Simulation summary

- OSe₇Zr₅ in R3m: DFT-PBEsol density of states within about 0.4 eV of the Fermi level 0.319 states/eV per atom, energy of mixing from Zr5O8 and Zr5Se8 in the R-3m structure 4.862 meV/atom
- YRuIrB2 in I-4m2, Ag substituting for Ru, 1 in 5: SG4 density of states within about 0.4 eV of the Fermi level 0.332 states/eV per atom